Computed values

SevenNet-0 (machine-learned potential) predicts that Ga2CuInO4 (space group P-6m2) has a modulus of rigidity (Hill average) of 39.90 GPa, a VRH Young's modulus of 107.6 GPa, an elastic constant C11 of 180.2 GPa, an elastic constant C12 of 88.83 GPa, an elastic constant C13 of 58.00 GPa and an elastic constant C33 of 311.0 GPa.